Task: estimate the HSE06 result for ordered AlP0.5As0.5 in Pca2_1, no. 29.
Answer: calculated bandgap energy 1.35 eV